Calculated properties

* Si, Se_Si-N_Si associate, charge +1, C3v symmetry, local vibrational mode: the only one, 2-fold degenerate: r2SCAN meta-GGA harmonic wavenumber 676 cm-1, harmonic wavenumber (64-site cell) 679 cm-1, harmonic wavenumber (¹⁵N in place of ¹⁴N at the defect's N) 658 cm-1
* a-SiO2 surface at a coverage of 4.1 OH/nm², band of the antisymmetric Si-O stretch of O bonded to two Si (mixed with the antisymmetric N-C stretch of CH3 bonded to N; rock of CH3 bonded to N; one mode per cell) at the reacting site after the step O-H* + SiMe2(NMe2)2 → O-SiMe(NMe2)2* + CH4, lateral cell size 1.5 nm²: rev-vdW-DF2 (remark: such values missed their lab check in r2SCAN+rVV10; one small patch, and a learned potential made the glass; the product may have lower forms) harmonic wavenumber 1105 cm-1